Computed values

Within r2SCAN with a full core hole, an O atom (neighbours Ga at 1.86 Å (which has 4 O), In at 2.03 Å (4 O), Zn at 2.07 Å (4 O); 2.88 Å from the defect) at an O vacancy (charge +2; the missing O was bonded to 4 In; nearest metals In at 2.2 Å, In at 2.5 Å, In at 2.6 Å, In at 2.7 Å and In at 3.1 Å) in amorphous multicomponent oxide with In, Ga and Zn cations in a mole ratio of 3:1:1 (1 eV broadening, energies calibrated against the measured ZnO peak) (remark: such values missed their lab check; a learned potential made the glass) is found to have an onset of the O K-edge absorption (where the cross-section reaches 0.25 Mb) of 530.79 eV, a centroid of the O K-edge absorption (over 528 to 548 eV) of 538.43 eV, a peak energy of the O K-edge absorption (1st of 4 peaks) of 531.0 eV, a peak energy of the O K-edge absorption (2nd of 4 peaks) of 535.4 eV, a peak energy of the O K-edge absorption (3rd of 4 peaks) of 538.8 eV and a peak energy of the O K-edge absorption (4th of 4 peaks) of 541.5 eV.
An O atom (of a hydroxyl; neighbours Ga at 1.90 Å (which has 5 O), Zn at 2.02 Å (4 O); H at 0.973 Å; 0.97 Å from the defect) at interstitial H (charge +1; as a hydroxyl; nearest metals Ga at 2.4 Å, Ga at 2.4 Å, Zn at 2.5 Å, Zn at 2.6 Å and Zn at 2.9 Å) in non-crystalline Ga-Zn oxide of metal composition Ga:Zn = 1:1 (1 eV broadening, energies calibrated against the measured ZnO peak) was studied in LAK with a full core hole on r2SCAN geometries (remark: such values missed their lab check; a learned potential made the glass), where its onset of the O K-edge absorption (where the cross-section reaches 0.25 Mb) equals 533.68 eV, its centroid of the O K-edge absorption (over 528 to 548 eV) equals 539.78 eV, its peak energy of the O K-edge absorption (1st of 2 peaks) equals 535.7 eV and its peak energy of the O K-edge absorption (2nd of 2 peaks) equals 539.5 eV.
An O atom (neighbours Zn at 1.93 Å (which has 4 O), In at 2.07 Å (6 O), In at 2.08 Å (6 O), In at 2.29 Å (6 O)) in non-crystalline In-Zn oxide of metal composition In:Zn = 1:1 (no defects, quench #7, broadening = 1 eV, energy calibrated to expt. ZnO peak) was studied in r2SCAN with half a core hole (remark: such values missed their lab check; a learned potential made the glass), where its onset of the O K-edge absorption (where the cross-section reaches 0.25 Mb) equals 531.87 eV, its centroid of the O K-edge absorption (over 528 to 548 eV) equals 538.98 eV, its peak energy of the O K-edge absorption (1st of 3 peaks) equals 533.3 eV, its peak energy of the O K-edge absorption (2nd of 3 peaks) equals 537.6 eV and its peak energy of the O K-edge absorption (3rd of 3 peaks) equals 541.9 eV.
Within r2SCAN with half a core hole, an O atom (neighbours Ga at 1.82 Å (which has 4 O), Zn at 1.92 Å (4 O), Zn at 1.94 Å (4 O)) in non-crystalline Ga-Zn oxide of metal composition Ga:Zn = 1:2 (no defects, quench #3, broadening = 1 eV, energy calibrated to expt. ZnO peak) (remark: such values missed their lab check; a learned potential made the glass) is found to have an onset of the O K-edge absorption (where the cross-section reaches 0.25 Mb) of 532.17 eV, a centroid of the O K-edge absorption (over 528 to 548 eV) of 538.93 eV and a peak energy of the O K-edge absorption (the only peak) of 537.2 eV.
Within r2SCAN with a full core hole, an O atom (neighbours Ga at 1.81 Å (which has 4 O), Ga at 1.89 Å (6 O), Zn at 2.05 Å (5 O)) in amorphous multicomponent oxide with In, Ga and Zn cations in a mole ratio of 1:4:1 (no defects, quench #8, broadening = 1 eV, energy calibrated to expt. ZnO peak) (remark: such values missed their lab check; a learned potential made the glass) is found to have an onset of the O K-edge absorption (where the cross-section reaches 0.25 Mb) of 532.54 eV, a centroid of the O K-edge absorption (over 528 to 548 eV) of 539.06 eV, a peak energy of the O K-edge absorption (1st of 3 peaks) of 534.9 eV, a peak energy of the O K-edge absorption (2nd of 3 peaks) of 540.9 eV and a peak energy of the O K-edge absorption (3rd of 3 peaks) of 544.1 eV.
An O atom (neighbours Ga at 1.85 Å (which has 4 O), Ga at 1.93 Å (5 O), Zn at 2.12 Å (4 O), In at 2.25 Å (6 O); 3.6 Å from the defect) at an O vacancy (charge 0; the missing O was bonded to 2 In and 1 Ga; nearest metals In at 1.7 Å, In at 1.8 Å, Ga at 2.2 Å, Ga at 2.9 Å and In at 3.4 Å) in low-density a-InGaZnO4 model with ρ = 5.24 g·cm⁻³ (1 eV broadening, energies calibrated against the measured ZnO peak) was studied in LAK with a full core hole on r2SCAN geometries (remark: such values missed their lab check; a learned potential made the glass), where its onset of the O K-edge absorption (where the cross-section reaches 0.25 Mb) equals 532.19 eV, its centroid of the O K-edge absorption (over 528 to 548 eV) equals 538.78 eV, its peak energy of the O K-edge absorption (1st of 3 peaks) equals 533.8 eV, its peak energy of the O K-edge absorption (2nd of 3 peaks) equals 537.9 eV and its peak energy of the O K-edge absorption (3rd of 3 peaks) equals 540.6 eV.
An O atom (neighbours Ga at 2.01 Å (which has 5 O), Ga at 2.03 Å (5 O), In at 2.10 Å (5 O), In at 2.39 Å (6 O)) in amorphous multicomponent oxide with In, Ga and Zn cations in a mole ratio of 2:3:1 (no defects, quench #8, broadening = 1 eV, energy calibrated to expt. ZnO peak) was studied in LAK with a full core hole on r2SCAN geometries (remark: such values missed their lab check; a learned potential made the glass), where its onset of the O K-edge absorption (where the cross-section reaches 0.25 Mb) equals 531.99 eV, its centroid of the O K-edge absorption (over 528 to 548 eV) equals 538.37 eV, its peak energy of the O K-edge absorption (1st of 4 peaks) equals 534.1 eV, its peak energy of the O K-edge absorption (2nd of 4 peaks) equals 536.6 eV, its peak energy of the O K-edge absorption (3rd of 4 peaks) equals 540.1 eV and its peak energy of the O K-edge absorption (4th of 4 peaks) equals 545.8 eV.
An O atom (neighbours Ga at 1.81 Å (which has 4 O), Ga at 1.86 Å (5 O), Ga at 2.08 Å (4 O); 2.18 Å from the defect) at an O vacancy (charge 0; the missing O was bonded to 3 Ga; nearest metals Ga at 1.4 Å, Ga at 1.7 Å, Ga at 2.3 Å, Ga at 3.0 Å and Ga at 3.6 Å) in Ga2O3 in the amorphous phase (1 eV broadening, energies calibrated against the measured ZnO peak) was studied in LAK with a full core hole on r2SCAN geometries (remark: such values missed their lab check; a learned potential made the glass), where its onset of the O K-edge absorption (where the cross-section reaches 0.25 Mb) equals 531.92 eV, its centroid of the O K-edge absorption (over 528 to 548 eV) equals 538.81 eV, its peak energy of the O K-edge absorption (1st of 3 peaks) equals 535.2 eV, its peak energy of the O K-edge absorption (2nd of 3 peaks) equals 538.7 eV and its peak energy of the O K-edge absorption (3rd of 3 peaks) equals 545.6 eV.
Within r2SCAN with half a core hole, an O atom (neighbours Ga at 1.82 Å (which has 5 O), Ga at 1.96 Å (6 O), In at 2.13 Å (6 O), In at 2.38 Å (6 O)) in amorphous In-Ga oxide (In:Ga = 3:1) (defect-free, quenched sample 8, 1 eV broadening, energy scale calibrated to ZnO's measured peak) (remark: such values missed their lab check; a learned potential made the glass) is found to have an onset of the O K-edge absorption (where the cross-section reaches 0.25 Mb) of 532.58 eV, a centroid of the O K-edge absorption (over 528 to 548 eV) of 539.26 eV, a peak energy of the O K-edge absorption (1st of 3 peaks) of 534.8 eV, a peak energy of the O K-edge absorption (2nd of 3 peaks) of 537.7 eV and a peak energy of the O K-edge absorption (3rd of 3 peaks) of 541.4 eV.
Within r2SCAN with a full core hole, an O atom (neighbours Ga at 1.80 Å (which has 4 O), Ga at 1.82 Å (5 O), Zn at 2.09 Å (5 O); 3.04 Å from the defect) at an O vacancy (charge +2; the missing O was bonded to 3 Ga; nearest metals Ga at 2.6 Å, Ga at 2.7 Å, Ga at 2.8 Å, Ga at 3.0 Å and Ga at 3.4 Å) in amorphous Ga-Zn oxide (Ga:Zn = 5:1) (1 eV broadening, energy scale calibrated to ZnO's measured peak) (remark: such values missed their lab check; a learned potential made the glass) is found to have an onset of the O K-edge absorption (where the cross-section reaches 0.25 Mb) of 532.40 eV, a centroid of the O K-edge absorption (over 528 to 548 eV) of 539.07 eV, a peak energy of the O K-edge absorption (1st of 2 peaks) of 534.8 eV and a peak energy of the O K-edge absorption (2nd of 2 peaks) of 540.4 eV.
An O atom (neighbours Ga at 1.81 Å (which has 4 O), In at 2.07 Å (5 O), In at 2.13 Å (6 O); 3.73 Å from the defect) at an O vacancy (charge 0; the missing O was bonded to 2 In, 1 Ga and 1 Zn; nearest metals Ga at 1.5 Å, In at 2.1 Å, In at 2.6 Å, Zn at 2.9 Å and Zn at 3.0 Å) in amorphous multicomponent oxide with In, Ga and Zn cations in a mole ratio of 3:2:1 (1 eV broadening, energies calibrated against the measured ZnO peak) was studied in LAK with a full core hole on r2SCAN geometries (remark: such values missed their lab check; a learned potential made the glass), where its onset of the O K-edge absorption (where the cross-section reaches 0.25 Mb) equals 531.58 eV, its centroid of the O K-edge absorption (over 528 to 548 eV) equals 538.84 eV, its peak energy of the O K-edge absorption (1st of 2 peaks) equals 535.2 eV and its peak energy of the O K-edge absorption (2nd of 2 peaks) equals 540.5 eV.
An O atom (neighbours Ga at 1.86 Å (which has 4 O), Ga at 1.86 Å (4 O), In at 2.19 Å (5 O); 3.72 Å from the defect) at an O vacancy (charge 0; the missing O was bonded to 1 In and 2 Ga; nearest metals Ga at 1.6 Å, In at 1.7 Å, Ga at 1.9 Å, Ga at 3.0 Å and Ga at 3.4 Å) in non-crystalline In-Ga oxide of metal composition In:Ga = 1:2 (1 eV broadening, energies calibrated against the measured ZnO peak) was studied in r2SCAN with half a core hole (remark: such values missed their lab check; a learned potential made the glass), where its onset of the O K-edge absorption (where the cross-section reaches 0.25 Mb) equals 532.26 eV, its centroid of the O K-edge absorption (over 528 to 548 eV) equals 539.07 eV, its peak energy of the O K-edge absorption (1st of 5 peaks) equals 533.7 eV, its peak energy of the O K-edge absorption (2nd of 5 peaks) equals 535.8 eV, its peak energy of the O K-edge absorption (3rd of 5 peaks) equals 538.1 eV and its peak energy of the O K-edge absorption (4th of 5 peaks) equals 541.2 eV.
Within LAK with a full core hole on r2SCAN geometries, an O atom (of a hydroxyl; neighbours Zn at 1.94 Å (which has 4 O), Zn at 1.97 Å (4 O), Zn at 2.40 Å (4 O); H at 1.014 Å; 1.01 Å from the defect) at interstitial H (charge +1; as a hydroxyl; nearest metals Zn at 2.3 Å, Zn at 2.4 Å, Zn at 2.5 Å, Zn at 2.6 Å and Zn at 3.1 Å) in non-crystalline In-Zn oxide of metal composition In:Zn = 1:5 (1 eV broadening, energies calibrated against the measured ZnO peak) (remark: such values missed their lab check; a learned potential made the glass) is found to have an onset of the O K-edge absorption (where the cross-section reaches 0.25 Mb) of 533.19 eV, a centroid of the O K-edge absorption (over 528 to 548 eV) of 539.49 eV, a peak energy of the O K-edge absorption (1st of 2 peaks) of 536.4 eV and a peak energy of the O K-edge absorption (2nd of 2 peaks) of 539.7 eV.
Within r2SCAN with half a core hole, an O atom (neighbours In at 2.15 Å (which has 5 O), In at 2.22 Å (6 O), In at 2.23 Å (5 O), In at 2.33 Å (6 O)) in amorphous In2O3 (defect-free, quenched sample 5, 1 eV broadening, energy scale calibrated to ZnO's measured peak) (remark: such values missed their lab check; a learned potential made the glass) is found to have an onset of the O K-edge absorption (where the cross-section reaches 0.25 Mb) of 531.42 eV, a centroid of the O K-edge absorption (over 528 to 548 eV) of 537.83 eV, a peak energy of the O K-edge absorption (1st of 4 peaks) of 533.7 eV, a peak energy of the O K-edge absorption (2nd of 4 peaks) of 535.5 eV, a peak energy of the O K-edge absorption (3rd of 4 peaks) of 537.7 eV and a peak energy of the O K-edge absorption (4th of 4 peaks) of 540.5 eV.
An O atom (neighbours Ga at 1.82 Å (which has 4 O), Ga at 1.84 Å (4 O), In at 2.24 Å (6 O); 1.98 Å from the defect) at an O vacancy (charge +2; the missing O was bonded to 1 In and 2 Ga; nearest metals Ga at 2.2 Å, Ga at 2.3 Å, In at 2.5 Å, Ga at 2.8 Å and Ga at 3.6 Å) in non-crystalline In-Ga oxide of metal composition In:Ga = 1:1 (1 eV broadening, energies calibrated against the measured ZnO peak) was studied in r2SCAN with half a core hole (remark: such values missed their lab check; a learned potential made the glass), where its onset of the O K-edge absorption (where the cross-section reaches 0.25 Mb) equals 532.56 eV, its centroid of the O K-edge absorption (over 528 to 548 eV) equals 539.05 eV, its peak energy of the O K-edge absorption (1st of 2 peaks) equals 535.0 eV and its peak energy of the O K-edge absorption (2nd of 2 peaks) equals 544.2 eV.
Within LAK with a full core hole on r2SCAN geometries, an O atom (neighbours Zn at 1.89 Å (which has 3 O), Zn at 2.07 Å (4 O), In at 2.29 Å (6 O), In at 2.32 Å (5 O); 2.3 Å from the defect) at an O vacancy (charge 0; the missing O was bonded to 5 Zn; nearest metals Zn at 1.7 Å, Zn at 1.8 Å, Zn at 2.0 Å, Zn at 2.1 Å and Zn at 2.5 Å) in non-crystalline In-Zn oxide of metal composition In:Zn = 1:2 (1 eV broadening, energies calibrated against the measured ZnO peak) (remark: such values missed their lab check; a learned potential made the glass; it may ionize in a larger cell) is found to have an onset of the O K-edge absorption (where the cross-section reaches 0.25 Mb) of 531.41 eV, a centroid of the O K-edge absorption (over 528 to 548 eV) of 538.26 eV, a peak energy of the O K-edge absorption (1st of 3 peaks) of 533.4 eV, a peak energy of the O K-edge absorption (2nd of 3 peaks) of 538.4 eV and a peak energy of the O K-edge absorption (3rd of 3 peaks) of 544.1 eV.
The mean spectrum of 8 random O atoms in amorphous In-Ga-Zn oxide (In:Ga:Zn = 2:1:3) (defect-free, quenched sample 7, 1 eV broadening, energy scale calibrated to ZnO's measured peak) was studied in r2SCAN with half a core hole (remark: such values missed their lab check; a learned potential made the glass), where its onset of the O K-edge absorption (where the cross-section reaches 0.25 Mb) equals 531.90 eV, its centroid of the O K-edge absorption (over 528 to 548 eV) equals 538.72 eV and its peak energy of the O K-edge absorption (the only peak) equals 537.4 eV.
Within r2SCAN with half a core hole, an O atom (neighbours Zn at 1.90 Å (which has 4 O), Zn at 1.94 Å (3 O), Zn at 2.01 Å (4 O), Zn at 2.06 Å (3 O); 2.82 Å from the defect) at an O vacancy (charge 0; the missing O was bonded to 4 Zn; nearest metals Zn at 1.5 Å, Zn at 1.7 Å, Zn at 2.0 Å, Zn at 2.1 Å and Zn at 2.8 Å) in non-crystalline Ga-Zn oxide of metal composition Ga:Zn = 1:5 (1 eV broadening, energies calibrated against the measured ZnO peak) (remark: such values missed their lab check; a learned potential made the glass) is found to have an onset of the O K-edge absorption (where the cross-section reaches 0.25 Mb) of 531.27 eV, a centroid of the O K-edge absorption (over 528 to 548 eV) of 538.82 eV, a peak energy of the O K-edge absorption (1st of 3 peaks) of 537.1 eV, a peak energy of the O K-edge absorption (2nd of 3 peaks) of 542.8 eV and a peak energy of the O K-edge absorption (3rd of 3 peaks) of 545.1 eV.
Within r2SCAN with half a core hole, an O atom (neighbours Zn at 1.95 Å (which has 4 O), Zn at 2.04 Å (4 O), In at 2.13 Å (6 O), In at 2.32 Å (6 O)) in amorphous In-Ga-Zn oxide (In:Ga:Zn = 4:2:3) (defect-free, quenched sample 5, 1 eV broadening, energy scale calibrated to ZnO's measured peak) (remark: such values missed their lab check; a learned potential made the glass) is found to have an onset of the O K-edge absorption (where the cross-section reaches 0.25 Mb) of 531.81 eV, a centroid of the O K-edge absorption (over 528 to 548 eV) of 538.54 eV, a peak energy of the O K-edge absorption (1st of 3 peaks) of 533.4 eV, a peak energy of the O K-edge absorption (2nd of 3 peaks) of 535.4 eV and a peak energy of the O K-edge absorption (3rd of 3 peaks) of 540.3 eV.
Within r2SCAN with half a core hole, an O atom (neighbours Zn at 1.94 Å (which has 4 O), In at 2.16 Å (6 O), In at 2.33 Å (6 O), In at 2.34 Å (5 O)) in amorphous multicomponent oxide with In, Ga and Zn cations in a mole ratio of 3:1:2 (no defects, quench #7, broadening = 1 eV, energy calibrated to expt. ZnO peak) (remark: such values missed their lab check; a learned potential made the glass) is found to have an onset of the O K-edge absorption (where the cross-section reaches 0.25 Mb) of 531.51 eV, a centroid of the O K-edge absorption (over 528 to 548 eV) of 538.18 eV, a peak energy of the O K-edge absorption (1st of 2 peaks) of 533.4 eV and a peak energy of the O K-edge absorption (2nd of 2 peaks) of 537.2 eV.
Within LAK with a full core hole on r2SCAN geometries, an O atom (neighbours Ga at 1.85 Å (which has 4 O), Ga at 1.88 Å (5 O), Ga at 1.93 Å (4 O); 2.61 Å from the defect) at an O vacancy (charge 0; the missing O was bonded to 2 Ga and 1 Zn; nearest metals Ga at 1.4 Å, Zn at 1.7 Å, Ga at 1.8 Å, Zn at 3.3 Å and Ga at 3.5 Å) in non-crystalline Ga-Zn oxide of metal composition Ga:Zn = 2:1 (1 eV broadening, energies calibrated against the measured ZnO peak) (remark: such values missed their lab check; a learned potential made the glass) is found to have an onset of the O K-edge absorption (where the cross-section reaches 0.25 Mb) of 532.42 eV, a centroid of the O K-edge absorption (over 528 to 548 eV) of 538.96 eV, a peak energy of the O K-edge absorption (1st of 3 peaks) of 534.6 eV, a peak energy of the O K-edge absorption (2nd of 3 peaks) of 537.1 eV and a peak energy of the O K-edge absorption (3rd of 3 peaks) of 541.5 eV.
Within LAK with a full core hole on r2SCAN geometries, the mean spectrum of 48 random O atoms in amorphous multicomponent oxide with In, Ga and Zn cations in a mole ratio of 5:1:3 (without defects, with a broadening of 1 eV, energy calibration based on the measured peak position of ZnO) (remark: such values missed their lab check; a learned potential made the glass) is found to have an onset of the O K-edge absorption (where the cross-section reaches 0.25 Mb) of 531.64 eV, a centroid of the O K-edge absorption (over 528 to 548 eV) of 538.40 eV, a peak energy of the O K-edge absorption (1st of 2 peaks) of 533.9 eV and a peak energy of the O K-edge absorption (2nd of 2 peaks) of 537.2 eV.
An O atom (neighbours Ga at 1.91 Å (which has 5 O), Ga at 1.93 Å (5 O), Ga at 1.94 Å (5 O)) in amorphous In-Ga oxide (In:Ga = 1:5) (defect-free, quenched sample 8, 1 eV broadening, energy scale calibrated to ZnO's measured peak) was studied in r2SCAN with a full core hole (remark: such values missed their lab check; a learned potential made the glass), where its onset of the O K-edge absorption (where the cross-section reaches 0.25 Mb) equals 532.19 eV, its centroid of the O K-edge absorption (over 528 to 548 eV) equals 539.37 eV, its peak energy of the O K-edge absorption (1st of 4 peaks) equals 534.1 eV, its peak energy of the O K-edge absorption (2nd of 4 peaks) equals 537.2 eV, its peak energy of the O K-edge absorption (3rd of 4 peaks) equals 541.1 eV and its peak energy of the O K-edge absorption (4th of 4 peaks) equals 545.2 eV.
Within r2SCAN with a full core hole, an O atom (neighbours Ga at 1.93 Å (which has 4 O), Zn at 2.02 Å (4 O), Zn at 2.02 Å (4 O), In at 2.11 Å (4 O); 3.98 Å from the defect) at an O vacancy (charge 0; the missing O was bonded to 1 In, 2 Ga and 1 Zn; nearest metals In at 1.6 Å, Ga at 2.0 Å, Zn at 2.1 Å, Ga at 2.2 Å and Zn at 3.6 Å) in amorphous multicomponent oxide with In, Ga and Zn cations in a mole ratio of 1:3:2 (1 eV broadening, energies calibrated against the measured ZnO peak) (remark: such values missed their lab check; a learned potential made the glass) is found to have an onset of the O K-edge absorption (where the cross-section reaches 0.25 Mb) of 532.39 eV, a centroid of the O K-edge absorption (over 528 to 548 eV) of 538.74 eV, a peak energy of the O K-edge absorption (1st of 4 peaks) of 534.2 eV, a peak energy of the O K-edge absorption (2nd of 4 peaks) of 536.1 eV, a peak energy of the O K-edge absorption (3rd of 4 peaks) of 540.1 eV and a peak energy of the O K-edge absorption (4th of 4 peaks) of 543.9 eV.